DFT results

crystal; space group; system; method; remark; result; observed
CrTi4; I4/m, no. 87; (001) biaxial strain, ε = +3%; GGA-PBEsol; -; lowest optical phonon at the zone centre (negative if imaginary) 60.19 cm⁻¹; -
AlLuSi2; P-3m1, no. 164; -; GGA-PBEsol; -; "lowest optical phonon at the zone centre (negative if imaginary) 72.62 cm⁻¹; resistivity from phonons at 300 K (in the basal plane) 17.21 μΩ cm; resistivity from phonons at 300 K (along c) 64.25 μΩ cm; electron-phonon coupling constant λ 0.355; electrons' mean free path at 300 K 9.704 nm"; -
Mg3Y6Al2In; Immm; +4.5% shear strain between [010] and [001]; PET-OMAD-S (machine-learned potential); -; lowest optical phonon at the zone centre (negative if imaginary) 43.65 cm⁻¹; -
γ-magnesium orthogermanate; -; (001) biaxial strain, ε = +1%; r²SCAN; -; "lowest optical phonon at the zone centre (negative if imaginary) 202.9 cm⁻¹; mean electronic relative permittivity 3.179; long-wavelength refractive index (mean over directions) 1.783; birefringence (extraordinary less ordinary index) -0.009"; unstrained Mg2GeO4 (spinel, Fd-3m): refractive index 1.768 (at 589 nm)
molybdic oxide; P63, no. 173; (10-10) biaxial strain, ε = +1.2%; r²SCAN; -; "lowest optical phonon at the zone centre (negative if imaginary) 149.1 cm⁻¹; mean electronic relative permittivity 5.496; long-wavelength refractive index (mean over directions) 2.344"; unstrained MoO3 (Pnma): electronic permittivity 5.31, refractive index 2.3
Al7As4Sb3; R3m; on the lattice of Al7P4Sb3; SevenNet-0 (machine-learned potential); -; lowest optical phonon at the zone centre (negative if imaginary) 23.14 cm⁻¹; -
Ca3SrS4; P4/mmm, no. 123; [110] axis strained by +1.5%, remaining dimensions unchanged; HSE; -; lowest optical phonon at the zone centre (negative if imaginary) 74.38 cm⁻¹; -
InOsBa2O6; Fm-3m, no. 225; -; MACE-MPA-0 (machine-learned potential); not the ground state; lowest optical phonon at the zone centre (negative if imaginary) -32.94 cm⁻¹; -
AuPtTi; P4/nmm, no. 129; -; HSE; -; lowest optical phonon at the zone centre (negative if imaginary) 65.97 cm⁻¹; -
CV2; P-3m1, no. 164; uniaxial strain ∥ [0001]: +2%; HSE; -; lowest optical phonon at the zone centre (negative if imaginary) 197.5 cm⁻¹; -
Au3Rh; Pm-3m; -; LDA; -; lowest optical phonon at the zone centre (negative if imaginary) 102.5 cm⁻¹; -
beta-zirconium(IV) molybdate; -; -; r²SCAN; -; "lowest optical phonon at the zone centre (negative if imaginary) 65.99 cm⁻¹; mean electronic relative permittivity 4.556; long-wavelength refractive index (mean over directions) 2.134"; -
MnLa2Ba; R3m, no. 160; -; GGA-PBEsol; -; lowest optical phonon at the zone centre (negative if imaginary) 20.78 cm⁻¹; -
wolframite-type zinc molybdenum oxide; -; (100) biaxial strain, ε = -4.5%; GGA-PBEsol; -; lowest optical phonon at the zone centre (negative if imaginary) 105.8 cm⁻¹; -
carbon monoxide; P213, no. 198; -; rev-vdW-DF2; -; lowest optical phonon at the zone centre (negative if imaginary) -27.84 cm⁻¹; -
BiBaAsO6; P312, no. 149; -; MACE-MPA-0 (machine-learned potential); -; lowest optical phonon at the zone centre (negative if imaginary) 77.61 cm⁻¹; -